compound  space group  system  method  result
monoclinic ZrO2  P21/c  Ga on Zr's site, charge -1  HSE06  nearest-neighbor Ga–O distance 1.92 Å; radial force constant of the shortest Ga–O pair 5.5 eV/Å²; Ga–O distance to the 2nd nearest O atom 1.99 Å; Ga–O stretching force constant for the 2nd nearest O atom 2.4 eV/Å²; interatomic distance r(Ga–O) to the 3rd closest O atom 2.05 Å; Ga–O stretching force constant for the 3rd nearest O atom 1.6 eV/Å²
bixbyite In2O3  -  Ga_In center, indium site of S6 point symmetry, defect with charge +2 e  PBEsol  gallium–oxygen distance for the 2 closest oxygen neighbors 1.88 Å; interatomic distance r(Ga–O) to the 3rd closest O atom 1.90 Å; distance between Ga and its 4th closest O neighbour 2.08 Å; distance between Ga and its 5th closest O neighbour 2.11 Å; distance between Ga and its 6th closest O neighbour 2.45 Å
α-Al2O3  R-3c, No. 167  Ga_Al center, electrically neutral  PBEsol  gallium–oxygen distance for the 3 closest oxygen neighbors 1.90 Å; radial force constant kr between Ga and each of its 3 nearest O neighbours 8.3 eV/Å²; Ga–O distance (4th to 6th nearest O atoms) 2.06 Å; k_stretch(Ga–O) for the 4th–6th nearest O 1.9 eV/Å²